[rev-vdW-DF2] w-BN (P6_3mc, no. 186): longitudinal speed of sound in a polycrystal = 16.00 km/s, transverse speed of sound in a polycrystal = 10.53 km/s, elastic Debye temperature = 1895 K [lab value: longitudinal speed of sound = 16000 m/s (wurtzite, orientational average, inelastic X-ray scattering), transverse speed of sound = 11450 m/s (wurtzite, orientational average, inelastic X-ray scattering), Debye temperature = 1400 K (wurtzite, 300 K)]
[DFT (LDA)] TiRu2Nb (Fm-3m, no. 225) (remark: doubtful): density of states within about 0.2 eV of the Fermi level = 0.921 states/eV per atom